Calculated properties

r2SCAN run on scandium bismuth antimonide Sc2BiSb in R-3m finished: ΔE_f = -0.98 eV/atom
optB86b-vdW run on Ge2BrCl3 in P21/m finished: ΔE_f = -0.86 eV/atom